Compound  Case  Method  Remark  log10 of the reaction probability at 250 °C
clean TiN(100)  reaction [C4H9S]* + Y(MeCp)3 → MeCp* + [C4H9S]Y(MeCp)2 (Y(MeCp)3 = tris(methylcyclopentadienyl)yttrium) at a full inhibitor layer of butanethiol (bound by BuSH → C4H9S* + ½ H2; 5.6 per nm²), less one molecule per cell,, 1.78 nm² cell, gas at 10 Pa  transition-state theory on rev-vdW-DF2//r²SCAN+rVV10  not checked against measurements; from a constrained structure, not a true saddle; the reference layer relaxed to a lower form; with estimated vibrations  -46.0
(110) face of molybdenum with a half monolayer of atomic oxygen adsorbed in threefold hollow positions (2×1 periodicity)  reaction MoCl5 → MoCl4* + Cl*, 1.12 nm² cell, gas at 10 Pa  transition-state theory on r²SCAN+rVV10  this method missed its lab check on sticking probabilities; a higher saddle may lie on the way; an upper limit; no saddle was found  0.0
non-crystalline SiO2 with 4.1 surface OH groups per square nanometer  reaction [C4H12NSi]* + Ru(cymene)(chd) → [C4H12NSi]Ru(cymene)* + chd (Ru(cymene)(chd) = (1,3-cyclohexadiene)(p-cymene)ruthenium) at a full inhibitor layer of bis(dimethylamino)dimethylsilane (bound by SiMe2(NMe2)2 + H* → SiC4H12N* + C2H7N; 2.1 per nm²), 1.45 nm² cell, gas at 10 Pa  transition-state theory on optB88-vdW//r²SCAN+rVV10  not checked against measurements; no saddle was found; one patch of a glass that a learned potential made; the products lie above the transition state; the slab has a lower form; with estimated vibrations  -25.1
clean Ru(0001) surface  reaction [C2H3O2]* + Ru(cymene)(chd) → [C2H3O2]Ru(cymene)* + chd (Ru(cymene)(chd) = (1,3-cyclohexadiene)(p-cymene)ruthenium) at a full inhibitor layer of acetic acid (bound by AcOH → C2H3O2* + ½ H2; 7.6 per nm²), 1.57 nm² cell, gas at 10 Pa  transition-state theory on optB88-vdW//r²SCAN+rVV10  not checked against measurements; from a constrained structure, not a true saddle; the constraint may raise the top; with estimated vibrations  -27.8
non-crystalline HfO2 with 6.7 surface OH groups per square nanometer  reaction [C4H9S]* + Y(MeCp)3 → MeCp* + [C4H9S]Y(MeCp)2 (Y(MeCp)3 = tris(methylcyclopentadienyl)yttrium) at a full inhibitor layer of butanethiol (bound by BuSH + OH* → C4H9S* + H2O; 3.3 per nm²), 1.19 nm² cell, gas at 10 Pa  transition-state theory on HSE06-D3(BJ)//r²SCAN+rVV10  not checked against measurements; from a constrained structure, not a true saddle; one patch of a glass that a learned potential made; with estimated vibrations  -11.3
amorphous MoO3 with 4.1 OH per nm² (a model of molybdenum's native oxide)  reaction O-H* + Hf(NMe2)4 → O-Hf(NMe2)3* + HNMe2 (Hf(NMe2)4 = tetrakis(dimethylamido)hafnium) at a full inhibitor layer of bis(dimethylamino)dimethylsilane (bound by SiMe2(NMe2)2 + H* → SiC4H12N* + C2H7N; 2.0 per nm²), 1.46 nm² cell, gas at 10 Pa  transition-state theory on r²SCAN+rVV10  not checked against measurements; from a constrained structure, not a true saddle; one patch of a glass that a learned potential made; the true top may be higher; with estimated vibrations  0.0